First-principles data

Calculations on neutral molybdenum on the tantalum site in tetragonal Mo2 Ta1 Ti1 (space group P4/mmm) (32-atom host supercell, chemical potentials taken from the elemental phases) with PET-MAD-S 1.6 (machine-learned potential) yield a defect formation enthalpy ΔHf of 0.09 eV.

With PBEsol, we obtain for a neutral zirconium-site vacancy (site 1 of 2) in tetragonal Mg1 Pd12 Zr3 (space group P4/mmm) (cell size N_atoms = 32) a near-Fermi-level density of states (DOS, window half-width ≈ 0.4 eV) of 0.735 states/eV per atom.

In the lab, TiSe (P63/mmc) shows a = 3.572, c = 6.205 Å (NiAs type). With r²SCAN, we obtain for NiAs-type TiSe a lattice parameter a of 3.427 Å and a lattice constant c of 6.747 Å.

With r²SCAN, we obtain for the tetragonal Ir1 Mo1 (110) surface (space group P4/mmm) (5.8 Å thick) an average nearest-neighbor distance of 2.694 Å, a distance between the top and bottom atomic planes of the slab of 3.808 Å and a shortest interatomic distance of 2.679 Å.

With r²SCAN, we obtain for orthorhombic B1 Ga1 In2 P4 (space group Pmm2) an E_form of -0.21 eV per atom.

Calculations on a neutral magnesium-site vacancy (next to 3 Se and 1 Te) in monoclinic Cd4 Mg2 Se3 Te3 (space group Cm) (cell size N_atoms = 36) with PBEsol yield a calculated max. energy gap near EF of 0.863 eV and a calculated energy separation between the highest filled and lowest empty states of 0.000 eV.

With LDA, we obtain for monoclinic Al3 Ga2 Mg2 (space group C2/m) (remark: doubtful: it includes the strain energy of another functional's geometry) an E_form of -0.08 eV per atom.

Calculations on monoclinic K1 Na1 Nb2 S6 (space group Cm) with LDA yield a cell volume per atom of 21.1 Å³ per atom.

With PBEsol, we obtain for a neutral Mg-on-Co antisite in Mg2RuCoSb2 (space group C2/c) (24-atom cell, from the pure elements) a defect formation enthalpy ΔHf of 0.51 eV.

Calculations on the hexagonal ordered Ba0.75Sr0.25 (11-20) surface (space group P-6m2) (6.4 Å thick) with HSE06 yield a near-Fermi-level density of states (DOS, window half-width ≈ 0.2 eV) of 1.465 states/eV per atom.

Calculations on Ba2CuO3 (space group Immm) with LDA+SOC yield a near-Fermi-level density of states (DOS, window half-width ≈ 0.4 eV) of 0.129 states/eV per atom.

With r²SCAN, we obtain for a neutral cobalt-site vacancy (site 4 of 4) in orthorhombic ordered Ta0.75Nb0.25Co3 (space group Cmmm) (cell size N_atoms = 32) a near-Fermi-level density of states (DOS, window half-width ≈ 0.4 eV) of 0.914 states/eV per atom.

With PBEsol, we obtain for monoclinic ordered Mg0.5Cd0.5Se (space group Cm) a K0 of 50 GPa.

With PBEsol, we obtain for the rhombohedral Al2 Co3 Ga2 (0001) surface (space group R-3m) (19.2 Å thick) a near-Fermi-level density of states (DOS, window half-width ≈ 0.2 eV) of 0.755 states/eV per atom.

With SG4, we obtain for the orthorhombic Ge1 Hf1 Ni1 (100) surface (space group Pnma) (12.9 Å thick) a workfunction of 4.51 eV.

With LDA, we obtain for the (110) surface of Mn2As (space group F-43m) (5.8 Å film) (remark: doubtful) a workfunction of 4.75 eV.

With r²SCAN, we obtain for a neutral rhodium-site vacancy (site 2 of 2) in orthorhombic Rh2 Sb1 (space group Pnma) (cell size N_atoms = 24) a near-Fermi-level density of states (DOS, window half-width ≈ 0.4 eV) of 0.598 states/eV per atom.

With MACE-MPA-0 (machine-learned potential), we obtain for a neutral As vacancy in LaCu4AsP2 (space group P4/nmm) (32-atom cell, from the pure elements) (remark: doubtful) a defect formation enthalpy ΔHf of 1.64 eV.

With DD-r2SCANH, we obtain for neutral sulfur on the tellurium site in monoclinic In2 S1 Te2 (space group Cm) (cell size N_atoms = 35) a calculated max. energy gap near EF of 2.284 eV and a calculated energy separation between the highest filled and lowest empty states of 2.284 eV.

Calculations on the tetragonal Ge4 Si1 Sn1 (100) surface (space group I-4m2) (6.1 Å film with H-terminated surfaces) with PBEsol yield an EA of 3.49 eV.

With TM, we obtain for monoclinic Co2 Mn4 Pt3 (space group C2/m) a near-Fermi-level density of states (DOS, window half-width ≈ 0.4 eV) of 1.050 states/eV per atom, a near-EF spin polarization of 29.36 % and a highest spin magnetic moment among all atomic sites of 3.278 μB.

Calculations on a neutral beryllium-site vacancy (next to 2 S and 2 Se) in monoclinic Be2 S1 Se4 Zn3 (space group Cm) (cell size N_atoms = 30) with DD-r2SCANH yield a calculated max. energy gap near EF of 3.375 eV and a calculated energy separation between the highest filled and lowest empty states of 0.000 eV.

With N12, we obtain for orthorhombic Ag14 Pd1 Pt1 (space group Amm2) a near-Fermi-level density of states (DOS, window half-width ≈ 0.4 eV) of 0.308 states/eV per atom.

Calculations on a freestanding sheet of trigonal H2 S2 Sr1 (space group P-3m1) (1 monolayer) with r2SCAN+D3(BJ) yield a cleavage energy of 0.24 J m⁻².